DFT results

With r²SCAN+rVV10, we obtain for ZnHPO4·H2O (space group P-1) an electron effective mass of 0.47 m_e.
Calculations on KHgTlSe (space group F-43m) with r²SCAN+rVV10 yield an electron effective mass of 0.38 m_e.
With r²SCAN+rVV10, we obtain for C7H4FeN3O2S2 (space group P-1) an electron effective mass of 45.00 m_e.
With r²SCAN+rVV10, we obtain for TlPrTe2 (space group R-3m) an electron effective mass of 0.57 m_e.